Q: What does rev-vdW-DF2//PBE0-D3(BJ) give for the gas-phase reaction Al(CH3CH2CH2CH2)(CH3)2 → AlH(CH3)2 + CH3CH2CHCH2 (remark: the same calculation in ωB97M-V missed its lab check)?
A: The reaction enthalpy at 298 K is 106.2 kJ mol⁻¹.

Task: estimate the r²SCAN+rVV10//PBE0-D3(BJ) result for the gas-phase reaction Si(CH3)3(N(C(CH3)(NCH3))(CH3)) → CH3NC(CH3)NCH2 + SiH(CH3)3 (remark: not checked against measurements).
Answer: reaction enthalpy at 298 K 182.8 kJ mol⁻¹

Q: What does PBE0-D3(BJ)//ωB97X-D3(BJ) give for the gas-phase ligand exchange Ir(CH2CHCHCH2)Cp + AlH3 → IrH(CH2CHCHCH2) + AlH2Cp (remark: not checked against measurements)?
A: The enthalpy of reaction at 298 K is 155.9 kJ mol⁻¹.

Task: estimate the PBE0-D3(BJ) result for the gas-phase reaction Cr(acac)3 + NH3 → Cr(NH2)(acac)2 + Hacac (acac: acetylacetonato) (remark: not checked against measurements).
Answer: reaction enthalpy at 298 K 150.2 kJ mol⁻¹ and entropy of reaction, ΔS_rxn (T = 298 K, P = 1 bar) 66 J/(mol K)

Q: What does optB88-vdW//PBE0-D3(BJ) give for the gas-phase reaction Al(CH3CH(CH2)CH3)3 → AlH(CH3CH(CH2)CH3)2 + CH3C(CH2)CH3 (remark: the same calculation in ωB97M-V missed its lab check)?
A: The reaction enthalpy at 298 K is 95.2 kJ mol⁻¹.

Task: estimate the r²SCAN-D4//ωB97X-D3(BJ) result for the protolytic cleavage of a ligand from TiI4 by (CH3)2NNH2 yielding Ti(CH3N(CH3)NH)I3 and HI in the gas phase (remark: the same calculation in ωB97M-V missed its lab check on transition metals' reaction enthalpies).
Answer: enthalpy of reaction at 298 K -7.6 kJ mol⁻¹

Q: What does ωB97M-V//PBE0-D3(BJ) give for the gas-phase reaction YBr3 + H2O → YBr2(OH) + HBr (remark: not checked against measurements)?
A: The reaction enthalpy at 298 K is 34.0 kJ mol⁻¹, the reaction Gibbs free energy at 298 K and 1 bar is 31 kJ mol⁻¹, the reaction Gibbs free energy at 500 K and 1 bar is 28 kJ mol⁻¹ and the reaction Gibbs free energy at 700 K and 1 bar is 24 kJ mol⁻¹.

Task: estimate the PBE0-D3(BJ) result for the gas-phase reaction Hf(NiPr2)(OMe)3 → Hf(NHiPr)(OMe)3 + propene (remark: not checked against measurements).
Answer: reaction enthalpy at 298 K 76.8 kJ mol⁻¹ and entropy of reaction, ΔS_rxn (T = 298 K, P = 1 bar) 199 J/(mol K)

Task: estimate the CCSD(T)//PBE0-D3(BJ) result for the gas-phase reaction Hf(iPr)Cl3 → HfHCl3 + propene (remark: not checked against measurements).
Answer: reaction enthalpy at 298 K 120.9 kJ mol⁻¹

Q: What does r²SCAN-D4//PBE0-D3(BJ) give for the gas-phase reaction SiH3(tBu) → SiH4 + Me2C=CH2 (remark: not checked against measurements)?
A: The reaction enthalpy at 298 K is 98.7 kJ mol⁻¹.

Task: estimate the optB88-vdW//PBE0-D3(BJ) result for the gas-phase reaction Si2Cl6 → 2 SiCl3 (remark: not checked against measurements).
Answer: reaction enthalpy at 298 K 287.1 kJ mol⁻¹

Q: What does PW6B95-D3(BJ)//ωB97X-D3(BJ) (ωB97X-V for some structures) give for the gas-phase reaction RuO4 + HOSiH2OSiH2OH → RuO3(OSiH2OSiH2OH)(OH) (second reactant: a molecular model of a pair of neighbouring silanols; surface modeled: silica) (remark: not checked against measurements; the new group bends back onto the metal, which a surface may not allow; a species has a lower, rearranged form)?
A: The enthalpy of reaction at 298 K is 80.3 kJ mol⁻¹.

Task: estimate the ωB97M-V//ωB97X-D3(BJ) result for the gas-phase reaction Ru(tmm)(CO)2 + Si(OOH)(OSiH3)3 → RuH(OOSi(OSiH3)3)(tmm)(CO)2 (second reactant: a molecular model of a hydroperoxide; surface modeled: silica; tmm: trimethylenemethane) (remark: not checked against measurements; the pair has a much lower bound form, so the molecule may stay on the site instead; a species has a lower, rearranged form).
Answer: enthalpy of reaction at 298 K 13.7 kJ mol⁻¹, reaction Gibbs energy Δ_rG at 100 °C and 1 bar 96.6 kJ mol⁻¹, reaction Gibbs energy Δ_rG at 200 °C and 1 bar 119.3 kJ mol⁻¹, reaction Gibbs energy Δ_rG at 300 °C and 1 bar 141.7 kJ mol⁻¹ and reaction Gibbs energy Δ_rG at 400 °C and 1 bar 163.9 kJ mol⁻¹

Task: estimate the CCSD(T)//PBE0-D3(BJ) result for the gas-phase reaction SbH2Ph → SbH + C6H6 (remark: not checked against measurements).
Answer: reaction enthalpy at 298 K 65.1 kJ mol⁻¹

Q: What does PBE0-D3(BJ)//ωB97X-D3(BJ) give for the gas-phase reaction Hf(N(CH3)2)4 + cyclo[CH2SiH2CH2SiH2] → Hf(CH2SiH2CH2SiH2N(CH3)2)(N(CH3)2)3 (second reactant: a molecular model of a carbosilane ring of two Si; surface modeled: a low-k organosilicate) (remark: not checked against measurements; the new group bends back onto the metal, which a surface may not allow)?
A: The enthalpy of reaction at 298 K is -76.0 kJ mol⁻¹.

Q: What does r²SCAN-D4//ωB97X-D3(BJ) give for the gas-phase abstraction Al(CH3CH(CH3)O)(CH3)2 + OH → Al(CH3CH(CH3)O)(CH2)(CH3) + H2O?
A: The enthalpy of reaction at 298 K is -81.0 kJ mol⁻¹.

Task: estimate the PBE0-D3(BJ)//ωB97X-D3(BJ) result for the gas-phase formation of GeCl3NHNH2 and HCl from GeCl4 and N2H4 by protonolysis.
Answer: enthalpy of reaction at 298 K 34.0 kJ mol⁻¹

Task: estimate the PBE0-D3(BJ) result for the gas-phase reaction SeH2 → Se + H2 (remark: not checked against measurements).
Answer: reaction enthalpy at 298 K 215.5 kJ mol⁻¹ and entropy of reaction, ΔS_rxn (T = 298 K, P = 1 bar) 88 J/(mol K)

Task: estimate the ωB97M-V//ωB97X-D3(BJ) result for the gas-phase protolysis Ni(CH2CHCH2)2 + CH3OH → Ni(CH2CHCH2)(CH3O) + CH3CHCH2 (remark: this method missed its lab check on transition metals' reaction enthalpies).
Answer: enthalpy of reaction at 298 K 65.9 kJ mol⁻¹, reaction Gibbs energy Δ_rG at 100 °C and 1 bar 51.4 kJ mol⁻¹, reaction Gibbs energy Δ_rG at 200 °C and 1 bar 48.3 kJ mol⁻¹, reaction Gibbs energy Δ_rG at 300 °C and 1 bar 45.5 kJ mol⁻¹ and reaction Gibbs energy Δ_rG at 400 °C and 1 bar 42.8 kJ mol⁻¹

Q: What does ωB97M-V//PBE0-D3(BJ) give for the gas-phase reaction CH3CCH → CH2CCH + H?
A: The reaction enthalpy at 298 K is 380.1 kJ mol⁻¹.

Q: What does ωB97M-V//PBE0-D3(BJ) give for the gas-phase reaction Ga(nPr)Cl2 → GaHCl2 + propene (remark: not checked against measurements)?
A: The reaction enthalpy at 298 K is 116.6 kJ mol⁻¹, the reaction Gibbs free energy at 298 K and 1 bar is 69 kJ mol⁻¹, the reaction Gibbs free energy at 500 K and 1 bar is 35 kJ mol⁻¹ and the reaction Gibbs free energy at 700 K and 1 bar is 0.0 kJ mol⁻¹.

Q: What does PBE0-D3(BJ)//ωB97X-D3(BJ) give for the gas-phase reaction Hf(CH3O)3Cp + HOSiH2OSiH2OH → Hf(OSiH2OSiH2OH)(CH3O)3 + CpH (second reactant: a molecular model of a pair of neighbouring silanols; surface modeled: silica) (remark: not checked against measurements; the new group bends back onto the metal, which a surface may not allow)?
A: The enthalpy of reaction at 298 K is -44.9 kJ mol⁻¹.

Task: estimate the r²SCAN+rVV10//PBE0-D3(BJ) result for the gas-phase reaction AlH2(MeCp) → AlH(MeCp) + H (remark: not checked against measurements).
Answer: reaction enthalpy at 298 K 318.8 kJ mol⁻¹

Q: What does ωB97M-V//PBE0-D3(BJ) give for the gas-phase reaction WOF2 → WF2 + O (remark: not checked against measurements; unsure, as CCSD(T) disagrees; spin-orbit coupling is treated only roughly; a ground state's spin is unsure)?
A: The reaction enthalpy at 298 K is 707.3 kJ mol⁻¹.

Q: What does PBE0-D3(BJ)//ωB97X-D3(BJ) give for the gas-phase formation of Pt(CH3O)Cl(CO)2 and HCl from PtCl2(CO)2 and CH3OH by protonolysis (remark: the same calculation in ωB97M-V missed its lab check on transition metals' reaction enthalpies)?
A: The enthalpy of reaction at 298 K is 75.9 kJ mol⁻¹.

Q: What does ωB97M-V//PBE0-D3(BJ) give for the gas-phase reaction Rh(iPr-amd)(CO)2 + H2 → RhH(CO)2 + HiPr-amd (iPr-amd: N,N'-diisopropylacetamidinato) (remark: not checked against measurements; unsure, as CCSD(T) disagrees)?
A: The reaction enthalpy at 298 K is 125.6 kJ mol⁻¹, the reaction Gibbs free energy at 298 K and 1 bar is 100 kJ mol⁻¹, the reaction Gibbs free energy at 500 K and 1 bar is 80 kJ mol⁻¹ and the reaction Gibbs free energy at 700 K and 1 bar is 62 kJ mol⁻¹.

Task: estimate the ωB97M-V//PBE0-D3(BJ) result for the gas-phase reaction V(NHtBu)4 → V(NH2)(NHtBu)3 + Me2C=CH2 (remark: not checked against measurements).
Answer: reaction enthalpy at 298 K 75.1 kJ mol⁻¹, reaction Gibbs free energy at 298 K and 1 bar 17 kJ mol⁻¹, reaction Gibbs free energy at 500 K and 1 bar -25 kJ mol⁻¹ and reaction Gibbs free energy at 700 K and 1 bar -68 kJ mol⁻¹

Q: What does ωB97M(2)//PBE0-D3(BJ) give for the gas-phase reaction SiMe3(NC4H8) + NH3 → SiMe3(NH2) + pyrrolidine (NC4H8: pyrrolidino) (remark: not checked against measurements)?
A: The reaction enthalpy at 298 K is 8.7 kJ mol⁻¹.

Task: estimate the CCSD(T)//PBE0-D3(BJ) result for the gas-phase reaction Al(CH3)2Cp → Al(CH3)Cp + CH3 (remark: not checked against measurements).
Answer: reaction enthalpy at 298 K 321.3 kJ mol⁻¹

Q: What does CCSD(T)//PBE0-D3(BJ) give for the gas-phase reaction AlMe2Cl + HF → AlMeFCl + CH4?
A: The reaction enthalpy at 298 K is -184.1 kJ mol⁻¹.

Q: What does ωB97M(2)//PBE0-D3(BJ) give for the gas-phase reaction Pt(MeCp)Me3 + H2 → Pt(MeCp)HMe2 + CH4 (remark: not checked against measurements)?
A: The reaction enthalpy at 298 K is -67.8 kJ mol⁻¹.

Task: estimate the r²SCAN-D4//PBE0-D3(BJ) result for the gas-phase reaction TiCl3(OMe) → TiHCl3 + HCHO (remark: not checked against measurements).
Answer: reaction enthalpy at 298 K 291.8 kJ mol⁻¹